First-principles data

HSE06 on r2SCAN geometries predicts that an O atom (bonded to 1 In, 1 Ga and 1 Zn at 1.83 to 2.04 Å) in low-density a-InGaZnO$_{4}$ (ρ = 5.24 g/cm³) (undefected host, quenched structure no. 8) (remark: such values missed their lab check; a learned potential made the glass) has a quadrupole coupling C_Q of ¹⁷O of 6.29 MHz.